Computed values

Task: estimate the optB88-vdW//rev-vdW-DF2 result for the reaction Ru(CH2CHCHCH2)(PhEt)* → Ru(CH2CHCHCH2)* + PhEt* on Ru(10-15) precovered with 5.9 CO per nm² (1.69 nm² cell, PhEt: ethylbenzene) (remark: the same calculation in rev-vdW-DF2 missed its lab check on clean surfaces' barriers; an adsorbed state may be short-lived; the saddle is mainly another motion than the bond's breaking; the top lies below the separated reactants or products).
Answer: forward activation barrier from the adsorbed reactant -0.11 eV

Task: estimate the rev-vdW-DF2 result for CH3NH* → CH2NH* + H* on θ-CuAl2(101) (Al/Cu-terminated) (remark: this method missed its lab check).
Answer: forward activation barrier from the adsorbed reactant 1.41 eV

Task: estimate the optB88-vdW//rev-vdW-DF2 result for CH3C(O)CHC(CH2)O loss from adsorbed Cu(CH3C(O)CHC(CH2)O) to give Cu* + CH3C(O)CHC(CH2)O* on Al/Cu-terminated η2-CuAl(001) (b < c < a setting) (remark: the same calculation in rev-vdW-DF2 missed its lab check).
Answer: forward activation barrier from the adsorbed reactant 0.56 eV

Task: estimate the rev-vdW-DF2 result for the reaction AlH2(EtCp)* → AlH(EtCp)* + H* on Al-terminated NiAl(100) (remark: this method missed its lab check; an adsorbate's ring lies on the surface, and has nearly left its metal).
Answer: forward activation barrier from the adsorbed reactant 0.66 eV